According to r2SCAN meta-GGA, a Zn atom (bonded to 3 O; to 4 O without the defect; 1.96 Å from the defect) at an O vacancy (charge 0; the missing O was bonded to 2 In, 1 Ga and 1 Zn; nearest metals In at 1.9 Å, Zn at 2.0 Å, Ga at 2.0 Å, In at 2.1 Å and Zn at 3.3 Å) in InGaZnO4 (amorphous) (remark: not checked against measurements; a learned potential made the glass; with the core hole its sign may differ) has an initial-state Zn 1s core-level binding energy shift relative to the Zn average in the defect-free film of 0.65 eV and an initial-state ΔBE(Zn 1s) vs. the same atom without the defect of 0.34 eV. According to transition-state theory on optB88-vdW//r2SCAN+rVV10, the reaction SiCl4 → SiCl3* + Cl* on dehydrated a-SiO2 (1.4 free OH nm⁻², strained and exposed Si) (1.45 nm² cell, gas at 10 Pa) (remark: r2SCAN+rVV10 missed its lab check on sticking probabilities; one patch of a glass that a learned potential made; the slab has a lower form; with estimated vibrations) has a log10 of the rate constant from the adsorbed state in s⁻¹ at 250 °C of 1.4.